Computed values

## Li2C6H4O8S2·2H2O (#2)
r2SCAN+rVV10 results
modulus of rigidity: 14.1 GPa
Young's modulus: 36.3 GPa
lateral contraction ratio ν: 0.29
mass per unit volume: 1.97 g/cc
K: 24.9 GPa
universal anisotropy index (5G_V/GR + KV/KR − 6): 4.7